Simulation summary

compound  symmetry  functional  result
double perovskite Sr2TmSbO6  -  DFT (r2SCAN)  electron Fröhlich coupling constant 2.10; polaronic binding energy of a conduction electron 130 meV; electron polaron effective mass 0.63 m0; averaged LO-phonon energy E_LO 60 meV
KH3F4  R-3c  DFT (r2SCAN)  electron Fröhlich coupling constant 5.95; averaged LO-phonon energy E_LO 43 meV
SrCaF4  R-3m  DFT (r2SCAN)  electron Fröhlich coupling constant 3.84; polaronic binding energy of a conduction electron 212 meV; electron polaron effective mass 1.3 m0; Fröhlich polaron coupling constant for holes 9.82; averaged LO-phonon energy E_LO 52 meV
gold scandium oxide Au3ScO6  P-1, no. 2  DFT (r2SCAN)  electron Fröhlich coupling constant 2.02; polaronic binding energy of a conduction electron 97 meV; electron polaron effective mass 2.8 m0; Fröhlich polaron coupling constant for holes 1.86; binding energy of the hole polaron 89 meV; polaronic hole mass 3.0 m0
lanthanum(III) selenite  Pnma, no. 62  DFT (r2SCAN)  electron Fröhlich coupling constant 5.67; Fröhlich polaron coupling constant for holes 5.77; averaged LO-phonon energy E_LO 45 meV
Cd2OS  Cm, no. 8  DFT (r2SCAN)  electron Fröhlich coupling constant 0.444; polaronic binding energy of a conduction electron 19 meV; electron polaron effective mass 0.12 m0; Fröhlich polaron coupling constant for holes 1.40; binding energy of the hole polaron 60 meV; averaged LO-phonon energy E_LO 43 meV
ZnAu2F8  P21/c  DFT (r2SCAN)  electron Fröhlich coupling constant 4.62; polaronic binding energy of a conduction electron 174 meV; Fröhlich polaron coupling constant for holes 7.12; averaged LO-phonon energy E_LO 36 meV
BaBi(SeO3)2Cl  Cmc2_1, no. 36  DFT (r2SCAN)  electron Fröhlich coupling constant 5.50; polaronic binding energy of a conduction electron 219 meV; Fröhlich polaron coupling constant for holes 10.2; averaged LO-phonon energy E_LO 37 meV
ZnAlON  Pca2_1, no. 29  DFT (r2SCAN)  electron Fröhlich coupling constant 0.927; polaronic binding energy of a conduction electron 64 meV; electron polaron effective mass 0.33 m0; averaged LO-phonon energy E_LO 69 meV
CaYO(BO3)  Pnma, no. 62  DFT (r2SCAN)  electron Fröhlich coupling constant 2.53; polaronic binding energy of a conduction electron 174 meV; electron polaron effective mass 1.0 m0; Fröhlich polaron coupling constant for holes 5.43; binding energy of the hole polaron 387 meV; averaged LO-phonon energy E_LO 66 meV
MgCd4Se5  I-4  r²SCAN+rVV10 and r²SCAN  electron Fröhlich coupling constant 0.485; polaronic binding energy of a conduction electron 13 meV; electron polaron effective mass 0.14 m0; Fröhlich polaron coupling constant for holes 1.20; binding energy of the hole polaron 32 meV; polaronic hole mass 1.1 m0
stannic oxide  Pbcn, no. 60  DFT (r2SCAN)  electron Fröhlich coupling constant 0.997; polaronic binding energy of a conduction electron 72 meV; electron polaron effective mass 0.26 m0; Fröhlich polaron coupling constant for holes 4.70; binding energy of the hole polaron 360 meV; averaged LO-phonon energy E_LO 71 meV
sulvanite-type copper vanadium selenide  -  DFT (r2SCAN)  electron Fröhlich coupling constant 0.206; polaronic binding energy of a conduction electron 5.1 meV; electron polaron effective mass 1.7 m0; Fröhlich polaron coupling constant for holes 0.133; binding energy of the hole polaron 3.3 meV; polaronic hole mass 0.74 m0
zinc indium selenide  P-42m, no. 111  r²SCAN+rVV10 and r²SCAN  electron Fröhlich coupling constant 0.461; polaronic binding energy of a conduction electron 11 meV; electron polaron effective mass 0.16 m0; Fröhlich polaron coupling constant for holes 0.989; binding energy of the hole polaron 24 meV; polaronic hole mass 0.83 m0
BaSb2O6  P-31m  DFT (r2SCAN)  electron Fröhlich coupling constant 2.39; polaronic binding energy of a conduction electron 121 meV; electron polaron effective mass 0.70 m0; averaged LO-phonon energy E_LO 49 meV
sodium beryllium oxide Na6Be8O11  P-1, no. 2  DFT (r2SCAN)  electron Fröhlich coupling constant 4.02; polaronic binding energy of a conduction electron 218 meV; electron polaron effective mass 1.5 m0; Fröhlich polaron coupling constant for holes 10.5; averaged LO-phonon energy E_LO 51 meV
KCdZn2(BO3)2F  P-31c  DFT (r2SCAN)  electron Fröhlich coupling constant 2.68; polaronic binding energy of a conduction electron 137 meV; electron polaron effective mass 0.80 m0; averaged LO-phonon energy E_LO 50 meV
Cd2GeSiAs4  I-4  r²SCAN+rVV10 and r²SCAN  electron Fröhlich coupling constant 0.067; polaronic binding energy of a conduction electron 1.8 meV; electron polaron effective mass 0.055 m0; Fröhlich polaron coupling constant for holes 0.130; binding energy of the hole polaron 3.5 meV; averaged LO-phonon energy E_LO 27 meV
MgGa2Te2Se2  P1  r²SCAN+rVV10 and r²SCAN  electron Fröhlich coupling constant 0.421; polaronic binding energy of a conduction electron 12 meV; electron polaron effective mass 0.22 m0; Fröhlich polaron coupling constant for holes 0.895; binding energy of the hole polaron 26 meV; polaronic hole mass 0.82 m0
zinc orthosilicate-V  Imma, no. 74  DFT (r2SCAN)  electron Fröhlich coupling constant 1.58; polaronic binding energy of a conduction electron 113 meV; electron polaron effective mass 0.44 m0; Fröhlich polaron coupling constant for holes 4.18; binding energy of the hole polaron 307 meV; averaged LO-phonon energy E_LO 70 meV
potassium lithium yttrium fluoride  P2_1/c, no. 14  DFT (r2SCAN)  electron Fröhlich coupling constant 4.21; polaronic binding energy of a conduction electron 235 meV; electron polaron effective mass 1.8 m0; averaged LO-phonon energy E_LO 52 meV
tricalcium diarsenide  P-3m1, no. 164  r²SCAN+rVV10 and r²SCAN  electron Fröhlich coupling constant 1.38; polaronic binding energy of a conduction electron 39 meV; electron polaron effective mass 0.92 m0; Fröhlich polaron coupling constant for holes 1.34; binding energy of the hole polaron 39 meV; polaronic hole mass 0.73 m0
MgCdSeS  P3m1, no. 156  r²SCAN+rVV10 and r²SCAN  electron Fröhlich coupling constant 0.629; polaronic binding energy of a conduction electron 23 meV; electron polaron effective mass 0.20 m0; Fröhlich polaron coupling constant for holes 1.41; binding energy of the hole polaron 53 meV; polaronic hole mass 1.4 m0
BaAlSi4O3N5  Cmc2_1, no. 36  DFT (r2SCAN)  electron Fröhlich coupling constant 3.26; polaronic binding energy of a conduction electron 153 meV; electron polaron effective mass 1.3 m0; averaged LO-phonon energy E_LO 45 meV